DFT-r2SCAN run on NiPt3Si8 (space group Pm-3m) (remark: doubtful) finished: energy of mixing from NiSi2 and PtSi2 in the Fm-3m structure = 21.82 meV/atom